Simulation summary

scalar-relativistic Hartree-Fock run on neutral H atom interacting with a neutral Br atom in vacuum, lowest-energy electronic solution found, classical scattering integral over the repulsive part of the pair potential, energy as E_CM (remark: not checked against measurements) finished: momentum-transfer cross section at 100 eV = 0.935 Å², momentum-transfer cross section at 300 eV = 0.407 Å², momentum-transfer cross section at 1000 eV = 0.141 Å², momentum-transfer cross section at 3000 eV = 0.0450 Å²
ωB97M-V//ωB97X-D3(BJ) run on gas-phase dissociative ionization e⁻ + SiMe2(iBu) → SiMe2 + iBu⁺ (rearranged) + 2 e⁻ (remark: not checked against measurements) finished: thermochemical reaction threshold ΔE(0 K) = 8.80 eV
ωB97M-V/C-PCM//B3LYP-D4 run on aqueous cleavage of the Sn-O bond of Sn(CH3)(OH)2-OSn(OH)2CH3 (a cluster model of a tin-oxo resist) by H2O2 (keeping its O-O bond), 3 additional explicit waters, etchant concentration 1 mol/L, via initial coordination of the entering group to the metal (remark: this method missed its lab check; the change with temperature is unreliable; the metal has fewer neighbors than in many solids, so may react far more easily than its film; the metal may hold too few waters; ωB97M-V's barriers on metals are below measured ones; forms with a further bridge, which can be much lower, were left out) finished: decadic logarithm of the Eyring–Polanyi rate per bond in s⁻¹ at 80 °C with etchant at 1 mol dm⁻³ = 7.4
PBEsol run on cubic AlRu [Pm-3m, #221], (123)[11-1] shear loading, all other σ_ij = 0 (remark: not checked against measurements; in r2SCAN an instability sets in before the peak) finished: critical engineering shear strain at the stress peak = 25.8 %
r2SCAN run on C segregated to the coincidence interface between Ru(0001) and N-terminated wurtzite AlN(000-1), solute at the most open of the Ru sites, 0.76 nm² of interface per solute, matching 4:3 surface unit cells, rotated 30°, AlN at 0.5% and 0.5% strain (remark: not checked against measurements; an idealized interface, with no sites tried inside the AlN) finished: impurity segregation energy, bulk Ru interstitial site as zero (negative = exothermic segregation) = 0.03 eV
transition-state theory on rev-vdW-DF2//r2SCAN+rVV10 (no better than guessing on published processes) run on bare Mo(110) versus amorphous SiO2 with 4.1 OH per nm², initial uptake of trimethylgallium after the inhibitor aniline (100 Pa; a layer with a one-molecule gap in each cell wherever it stays), precursor at 10 Pa (remark: this method missed its lab check on sticking probabilities; first steps on ideal surfaces, not a film's selectivity; one patch of a glass that a learned potential made; the limits are for a further step that takes 1 s or no time; the slab has a lower form; this approach missed its lab check on selectivity; uptake on Mo(110) may be too high) finished: lower bound on the orders of magnitude by which uptake is faster on Mo(110) than on SiO2 at 350 °C = 1.2, upper bound for the uptake rate on Mo(110) relative to that on SiO2, as log10, at 350 °C = 2.6
r2SCAN+rVV10 run on amorphous Ta2O5 surface bearing 4.7 OH groups per nm², reaction [C4H9S]* + Ru(EtCp)2 → EtCp* + [C4H9S]Ru(EtCp) (Ru(EtCp)2 = bis(ethylcyclopentadienyl)ruthenium) at a full inhibitor layer of butanethiol (bound by BuSH + OH* → C4H9S* + H2O; 3.1 per nm²), 1.27 nm² supercell (remark: not checked against measurements; one patch of a glass that a learned potential made; the separated products may be too high; the slab has a lower form) finished: ΔE_r for non-interacting reactants going to non-interacting products = 1.54 eV
rev-vdW-DF2 run on amorphous SiO2 with 4.1 OH per nm², band of the antisymmetric C-H stretch of CH3 bonded to N (the lower in wavenumber of 2 such; 4 modes per cell) at the reacting site before the step O-H* + O-Hf(C5H5)(NMe2)2* → (O)2Hf(C5H5)(NMe2)* + HNMe2 (earlier: HfCp(NMe2)3 binds at O-H and loses NMe2 as HNMe2), 1.5 nm² cell (remark: not checked against measurements; one small patch, and a learned potential made the glass) finished: infrared band strength per cell for out-of-plane polarisation = 84 km/mol
a collision-limit estimate on CCSD(T)//PBE0-D3(BJ) run on the gas-phase reaction VI3 → VI2 + I (remark: not checked against measurements; the program warned about an electronic state) finished: log10 of an upper bound on the high-pressure rate constant in s⁻¹ at 200 °C = -7.0, log10 of an upper bound on the high-pressure rate constant in s⁻¹ at 300 °C = -3.0, log10 of an upper bound on the high-pressure rate constant in s⁻¹ at 400 °C = -0.2
ωB97M-V/SMD//B3LYP-D4 run on second intermediate in the NH3-assisted hydrolysis of the Si–N bond of Si(NH2)2(OH)-NHSiH3 (silicon nitride cluster model) in aqueous solution, 3 further explicit waters, etchant at 1 mol/L, associative path; at this point: adduct finished: WBI(Si–N_leaving) = 0.74, IAO partial charge of the central Si = 1.76 e, partial charge on the leaving nitrogen from intrinsic atomic orbital analysis = -1.18 e
RPBE ΔSCF on r2SCAN+rVV10 geometries run on p(2×1)-O/Mo(110) (0.5 ML, threefold hollow), C atom (bonded to 3 H and C; 2.5 Å above the adsorbate-free surface's top heavy atom) of intact adsorbed acetylacetone (enol), adsorbate coverage of 0.89 per nm² (remark: not checked against measurements; at best metastable, as a reacted form is lower) finished: core-level C 1s binding-energy shift (relative to C bonded to 3 H and C in gaseous Hacac, 1.50 Å from its heavy neighbour, after adding the adsorbate-free surface's work function) = -0.96 eV
r2SCAN run on amorphous indium gallium zinc oxide with an atomic ratio of In:Ga:Zn = 1:3:6, Zn atom (bonded to 4 O; to 5 O without the defect; 3.62 Å from the defect) at an O vacancy holding two H (charge +2; as one H on metal and a hydroxyl; the missing O was bonded to 1 In, 1 Ga and 2 Zn; nearest metals Ga at 1.9 Å, Zn at 2.0 Å, Zn at 2.2 Å, In at 3.1 Å and Ga at 3.5 Å) (remark: not checked against measurements; a learned potential made the glass; without the cell's charged background, about 0.2 eV higher per unit of positive charge; with the core hole its sign may differ) finished: Zn 1s binding energy shift in the initial-state approximation, relative to the Zn mean in the pristine film = 0.28 eV, initial-state Zn 1s core-level binding energy shift relative to the same atom in the defect-free structure = 0.18 eV
rev-vdW-DF2 run on SiH* on Si-terminated TiSi(210) (cell axes b < c < a) finished: shortest Si-Si bond length at the adsorbate/surface interface = 2.46 Å, nearest surface Ti distance from adsorbate Si = 2.57 Å, nearest surface Ti distance from adsorbate H = 1.98 Å, silicon–hydrogen bond length in the adsorbate = 1.57 Å
PBE0-D3(BJ) on r2SCAN+rVV10 geometries run on non-crystalline Al2O3, reaction Al-O + HCl → Al-Cl + H-O of one molecule with one Al-O bond, one typical bond, r = 1.83 Å, θ(Al–O–Al) = 98°/107° to it, nearest neighbors of attacked Al: 5 O, of leaving O: 3 Al (remark: the same calculation in r2SCAN+rVV10 missed its lab check on reaction energies; a learned potential made the glass; other bonds change too; the search is unsure in glasses with a metal; the molecule falls apart with no barrier; the attacked bond doesn't fully break) finished: energy of reaction from the separated gas molecule and glass, negative when energetically favored = 3.36 eV
r2SCAN+rVV10 run on wurtzite AlN with Sc on 4.17% of the cation sites, stress-free, one quasi-random Al46Sc2N48 cell, single domain finished: piezoelectric stress constant e33 = 1.60 C/m2, piezoelectric stress constant e31 = -0.62 C/m2, piezoelectric stress constant e15 = -0.31 C/m2, effective piezoelectric stress coefficient e31,f of a clamped film = -1.12 C/m2
PBE0-D3(BJ)//ωB97X-D3(BJ) run on gas-phase dissociation Ru(CO)3(NMe3) → Ru(CO)3 + NMe3 (remark: not checked against measurements) finished: bond dissociation energy at 0 K = 1.57 eV
PBEsol ΔSCF on r2SCAN geometries run on tetragonal GeO2, Si atom occupying a Ge lattice site next to H in an interstitial position (Si_Ge–H_i), charge +1, atom: Ge with 6 O at 1.83 to 2.02 Å, 2.4 Å from the defect (remark: such values missed their lab check) finished: Ge 2p XPS chemical shift relative to the defect-free host = 0.52 eV
transition-state theory on r2SCAN+rVV10 run on hydrogenated a-SiC containing 42 atom % H (Si40C44H60 supercell), reaction Si-H + HCl → Si-Cl + H2 of one molecule with one Si-H bond, evaluated at one typical 1.48 Å bond, with the attacked Si centre forming one Si–H bond (1.48 Å) and three Si–C bonds (1.92, 1.93, 2.03 Å), and the displaced H linked to 1 Si (remark: not checked against measurements; the glass is a bond-switching model; no tunnelling or back reaction) finished: common logarithm of the preexponential factor A in s⁻¹ (T = 900 °C, zero-point contribution included) = 13.4
HSE06 ΔSCF on r2SCAN geometries run on monoclinic GaInO4Zn [P2/m, #10], F in an interstitial position next to F in an interstitial position (F_i–F_i), Ga and Zn ordered in rows, charge 0, on the O site with 2 Ga at 1.89 to 1.90 Å and 2 Zn at 1.99 to 2.34 Å, atom: F with 2 Ga at 1.92 to 1.94 Å, 1 Zn at 2.30 Å, 1 F at 2.42 Å and 4 O at 2.43 to 2.47 Å, part of the defect (remark: such values missed their lab check, which had only other elements) finished: F 1s BE shift referenced to the fluorine-on-oxygen defect with charge +1 = -1.26 eV
PBEsol ΔSCF on r2SCAN geometries run on Pt/a-HfO2/Pt junction with (111)-oriented electrodes, Hf atom (bonded to 6 O at 2.04 to 2.32 Å and 1 Pt at 3.44 Å; 3.3 Å into the amorphous HfO2 from the electrode's outer plane) in a stack (remark: atoms' shifts narrowly missed their lab check; one small model of the interface; the stack has a lower, rebuilt form; the oxide's binding energies are probably too high) finished: Hf 4f BE shift vs. HfF4(g) (solid from E_F, gas from E_vac) = -9.16 eV
r2SCAN run on amorphous indium gallium zinc oxide with an atomic ratio of In:Ga:Zn = 3:1:2, O atom (neighbours Ga at 1.89 Å (which has 5 O), In at 2.14 Å (6 O), In at 2.21 Å (6 O), In at 2.37 Å (5 O)), sample 7, generated by quenching, no defect introduced (remark: not checked against measurements; a learned potential made the glass) finished: O 1s binding energy shift in the initial-state approximation, relative to the O mean in the pristine film = -0.27 eV
RPBE on r2SCAN+rVV10 geometries run on single Cu atom on free-standing monolayer 1H-WS2 with a V_WS6 vacancy complex (one W and its six S neighbours missing) (remark: the same calculation in r2SCAN+rVV10 missed its lab check; the empty opening is metastable) finished: binding energy at the most stable site, relative to the free atom (positive = bound) = 4.52 eV, energy of the most strongly bound site measured from the adatom state on the pristine sheet = -3.98 eV
RPBE on r2SCAN+rVV10 geometries run on one K atom on suspended single-layer 1H-WS2 with a vacancy cluster of one W plus three nearest-neighbour S atoms, cut from the top face (remark: the same calculation in r2SCAN+rVV10 missed its lab check) finished: binding energy at the most stable site, relative to the free atom (positive = bound) = 2.26 eV, relative energy of the permeation transition state (reference: isolated atom) = 1.23 eV, energy of the most strongly bound site measured from the adatom state on the pristine sheet = -1.51 eV, energy relative to an adatom on the pristine sheet at the transition state for passing through = 1.98 eV
rev-vdW-DF2 run on dissociation of adsorbed CH2CHCH2 into CH2CCH2* and H* on Al-terminated θ-CuAl2(001) (remark: this method missed its lab check) finished: intrinsic activation energy of the surface step, from the adsorbed reactant = 1.34 eV